First-principles data

Formula	Case	Method	H–Br separation at the saddle point for the bond that forms [angstrom]	Mo–O separation at the saddle point for the bond that forms [angstrom]	O–H separation at the saddle point for the bond that breaks [angstrom]	Mo–Br separation at the saddle point for the bond that breaks [angstrom]	TS imaginary frequency (lower bound) [1/cm]	ZPE correction to ETS (reference: separated reactants) [eV]
TiN(111) terminated by a full O overlayer where the next N plane would sit, with one H per three O	reaction O-H* + MoO2Br2 → O-MoO2Br* + HBr, 0.93 nm² periodic slab model	r2SCAN+rVV10	1.52	1.94	1.49	3.33	83	-0.13